Simulation summary

Compound; Symmetry; System; Functional; Remark; Result
amorphous oxide of In and Ga in the atomic ratio 1:5; -; Ga atom (bonded to 5 O at 1.87 to 2.12 Å), non-defective cell, melt-quench realization 7; r2SCAN with semicore states; "such values missed their lab check; a learned potential made the glass"; quadrupole coupling C_Q of ⁷¹Ga 25.5 MHz
zincblende cadmium telluride; No. 216; Mo dopant on a Cd site; DD-RSH-CAM; -; "distance from the Mo atom to its nearest neighbour, Te (charge +2) 2.62 Å; displacement of the Mo atom from the lattice site (charge +2) 0.07 Å; distance from the Mo atom to its nearest neighbour, Te (charge +1) 2.70 Å; displacement of the Mo atom from the lattice site (charge +1) 0.11 Å; distance from the Mo atom to its nearest neighbour, Te (charge 0) 2.75 Å; displacement of the Mo atom from the lattice site (charge 0) 0.01 Å"
interstitial Tl atom in porous organosilicate glass (SiCOH) with two methyls per three Si atoms; -; cell average, taking the minimum-energy configuration from each cell; PBEsol on r2SCAN geometries; "not checked against measurements; the glass is a bond-switching model"; transition level above valence band (+1/0) 4.14 eV
HfO2; Pca21; La on Hf's site next to Ta on Hf's site, charge -3, spin 1/2, about C1 symmetry, nucleus: O with 1 Ta at 2.05 Å, 2 Hf at 2.07 Å and 1 La at 2.57 Å, 2.05 Å from the atom with the most spin; r2SCAN on HSE06 geometries; "the electron may be partly the host's own; in a test radical the isotropic part was over 25% off the all-electron value"; "isotropic ¹⁷O hyperfine coupling a -3.24 MHz; axial ¹⁷O hyperfine coupling b (A∥ = a + 2b) -4.46 MHz"
reaction Ir(C2H4)2(acac)* → Ir(C2H4)2* + acac* on Ir(111) precovered with 11.2 Al per nm²; -; 1.61 nm² cell, acac: acetylacetonate; harmonic transition-state theory on r2SCAN+rVV10//rev-vdW-DF2; "the same calculation in rev-vdW-DF2 missed its lab check on clean surfaces' barriers; the surface itself rearranges; an adsorbed state may be short-lived; the search may have missed a lower arrangement of the layer; DFT didn't follow the whole path; may be too fast, as any rise to the separated fragments isn't counted"; "log10 of the forward rate constant in s⁻¹ (200 °C) 10.8; log10 of the forward rate constant in s⁻¹ (300 °C) 11.3; log10 of the forward rate constant in s⁻¹ (400 °C) 11.6"
crystalline MgF2; P42/mnm; etch reaction MgF2(s) + 2 NMe3(g) → MgF2(NMe3)2(g); ωB97M-V//r2SCAN+rVV10; only r2SCAN+rVV10 has a lab check's verdict; overall reaction energy per atom removed 1.69 eV
gas-phase formation of VHCl3 and SiH3SiH2Cl from VCl4 and Si2H6 via ligand exchange; -; -; transition-state theory with Eckart tunneling on PW6B95-D3(BJ)//ωB97X-D3(BJ); not checked against measurements; "log10 of the rate constant in cm³ molecule⁻¹ s⁻¹ (100 °C, high-pressure limit) -27.4; log10 of the rate constant in cm³ molecule⁻¹ s⁻¹ (200 °C, high-pressure limit) -24.5; log10 of the rate constant in cm³ molecule⁻¹ s⁻¹ (300 °C, high-pressure limit) -22.6; log10 of the rate constant in cm³ molecule⁻¹ s⁻¹ (400 °C, high-pressure limit) -21.2"
theta-alumina; -; N-N pair (N(O)–N(O)), charge +1, spin 1/2, on the O site with 3 Al at a mean 1.79 Å and the O site with 3 Al at a mean 1.79 Å, about C2h symmetry, nucleus: Al with 5 O at 1.85 to 2.00 Å and 1 N at 2.04 Å, 2.04 Å from the atom with the most spin, mean of 2 alike; r2SCAN on HSE06 geometries; this charge is never the stable one; "quadrupole coupling eQVzz/h of ²⁷Al 2.56 MHz; net spin on the atom (in its Voronoi cell) -0.003 electrons"
diamond cubic Si; Fd-3m; Au on Si's site next to interstitial Li, net spin 2 μB at charge 0 and 1 μB at charge -1; DD-r2SCAN; "the spin is unsure; the carrier changes its orbital on the way; such barriers missed their lab check, and real ones can be far lower"; "Marcus capture barrier (electron capture at charge 0) 0.23 eV; Marcus capture barrier (hole capture at charge -1) 0.98 eV"
layered hexagonal (held flat) AlN with Ca on 8.33% of the cation sites and Ti on 8.33% of the cation sites; -; clamped to the wurtzite phase's (0001) plane at +1% biaxial strain, one quasi-random Al40Ca4Ti4N48 cell; r2SCAN+rVV10; -; "effective coordination number of N 3.6; mean bond length of N 1.877 Å"
orthorhombic nickel monosilicide; No. 62; interstitial Cr diffusion, lattice constants ordered as b < a < c; optB86b-vdW on r2SCAN geometries; not checked against measurements; "migration barrier (within the (100) plane) 2.67 eV; upper bound on the migration barrier (in all three dimensions) 2.96 eV; solution energy at the highest saddle (against bulk Cr) 4.47 eV; energy of the true interstitial above the lowest form, where it takes a host atom's site 1.51 eV; migration barrier as a true interstitial, never resting on a host atom's site 1.16 eV"
(101) surface of α-cristobalite SiO2 with a single-silanol density of 4.9 nm⁻²; -; etch step (*O)3SiF + HCl(g) + H2O(g) → (*O)2SiClF + *OH + H2O(g) (HCl breaking the Si-O back bond, with H2O as the proton's relay), periodic slab with a lateral area of 1.63 nm²; rev-vdW-DF2//r2SCAN+rVV10; "r2SCAN+rVV10 missed its lab check on barriers; a better way to the gas may need less; a higher saddle may lie on the way; a proton is already shared or passed in the adsorbed state"; overall barrier (largest rise from any state to a later one, desorption included) 2.15 eV